We ran r²SCAN on Ti2WRh9 (P4/mmm) and found that its bulk elastic modulus is 269 GPa. We ran r²SCAN on cubic BiAgPd2 (Fm-3m, #225) and found that its bulk elastic modulus is 120 GPa. We ran r²SCAN on cubic InIr4La (F-43m, #216) and found that its lanthanum 5d occupation number per atom is 2.5, its EF-referenced center of mass of the occupied La 5d partial DOS is -3.08 eV, its lanthanum 4f occupation number per atom is 0.2, its EF-referenced center of mass of the occupied La 4f partial DOS is -1.85 eV, its iridium 5d occupation number per atom is 7.9 and its EF-referenced center of mass of the occupied Ir 5d partial DOS is -2.73 eV. When MnNbVSe4 (Cm) is calculated with r²SCAN, the selenium 4p occupation number per atom is 4.6 and the EF-referenced center of mass of the occupied Se 4p partial DOS is -3.98 eV.